Computed values

Be2Mg2STe3 in Pmm2 / HISS (remark: without LO-TO splitting) / top zone-centre optical mode: 519 cm⁻¹